{"compound": "V4FeNi", "space_group": "#123", "method": "r²SCAN", "remark": "doubtful; without LO-TO splitting", "top zone-centre optical mode [cm-1]": 312}
{"compound": "Hf2NbV5S12", "space_group": "#1", "method": "r²SCAN", "remark": "without LO-TO splitting", "top zone-centre optical mode [cm-1]": 428}
{"compound": "K3PS3", "space_group": "#160", "method": "GGA-PBEsol", "remark": "without LO-TO splitting", "top zone-centre optical mode [cm-1]": 443}
{"compound": "Y3InS6", "space_group": "#146", "method": "r²SCAN", "remark": "without LO-TO splitting", "top zone-centre optical mode [cm-1]": 328}
{"compound": "Cu2SnBr6", "space_group": "R-3", "system": "at 2 GPa", "method": "r2SCAN+D3(BJ)", "remark": "without LO-TO splitting", "top zone-centre optical mode [cm-1]": 220}
{"compound": "NaInGeF6", "space_group": "#149", "method": "r²SCAN", "remark": "without LO-TO splitting", "top zone-centre optical mode [cm-1]": 595}
{"compound": "BaPdSiGe2", "space_group": "I4mm", "system": "+1% biaxial strain in the (100) plane", "method": "r²SCAN", "remark": "without LO-TO splitting", "top zone-centre optical mode [cm-1]": 261}
{"compound": "InHCl", "space_group": "I4/mmm", "method": "HSE", "remark": "without LO-TO splitting", "top zone-centre optical mode [cm-1]": 4384}